free-standing (011) slab of polar orthorhombic (Pca21) HfO₂ with 10 cation layers, without surface passivation, polar axis along [001] | r2SCAN+rVV10 (remark: not checked against measurements; it may have no barrier to the lower form; only metastable) | spacing between cation layers 7 and 8 (counted from the polarization's positive face) 1.684 Å | spacing between cation layers 8 and 9 (counted from the polarization's positive face) 1.970 Å | spacing between cation layers 9 and 10 (counted from the polarization's positive face) 1.482 Å
antipolar o-ZrO₂ (011) film (Pbca, freestanding, 8 cation layers thick), indices for (a, b, c) = (10.1, 5.3, 5.1) Å, 3 H₂O(ads) per 74 Å² on each side | r2SCAN+rVV10 (remark: not checked against measurements; sensitive to the arrangement of H) | spacing between cation layers 7 and 8 (counted from the face with the higher vacuum level) 1.754 Å
a free-standing (001) film of 8 cation layers cut from polar orthorhombic (Pca21) Hf0.5Zr0.5O2, polar axis c, Hf and Zr in alternate planes, with 2 H2O taken up on each face and 1 × (H⁺ taken off on the positive face and H⁺ added on the negative face) per 26 Å² cell | r2SCAN+rVV10 (remark: not checked against measurements) | spacing between cation layers 7 and 8 (counted from the polarization's positive face) 2.517 Å